With PBE+D3(BJ), we obtain for trigonal In₂AlGa₃N₆(101̄0) (space group P31m, no. 157) (slab thickness = 14.8 Å) an electron affinity of 4.16 eV.

Calculations on a neutral Si monovacancy (next to 4 Si) in tetragonal GeSi₂ (space group I4̄m2, no. 119) (30-site supercell, μ_Si at the Si-rich limit) with GGA-PBEsol yield an E_f of 3.52 eV.

Calculations on cubic Fe₃TiN (space group Pm3̄m, no. 221) with MACE-MPA-0 (machine-learned potential) yield an average volume per atom of 10.7 Å3/atom.

Calculations on monoclinic TiGeSi(001) (space group C2/c, no. 15) (slab thickness = 6.5 Å) with DFT-LDA yield a WF of 4.21 eV.

With GGA-PBE, we obtain for trigonal Zn₂SSe(112̄0) (space group P3m1, no. 156) (slab thickness = 3.9 Å) a computed minimum vertical band gap of 2.899 eV.

Calculations on a neutral Ta-on-Al antisite in AlTaO4 (space group Pbcn) (48-atom cell, from the pure elements) with MACE-MPA-0+D3(BJ) (machine-learned potential) yield an E_f of 0.46 eV.

Calculations on rhombohedral GaBAs₂(112̄0) (space group R3m, no. 160) (slab thickness = 7.4 Å) with HSE03 yield a computed band-gap energy of 1.09 eV.

Calculations on hexagonal CsC₈ (space group P6/mmm, no. 191) with DFT-LDA yield a D(E) averaged from about 0.2 eV below to about 0.2 eV above E_F of 0.207 states/eV per atom.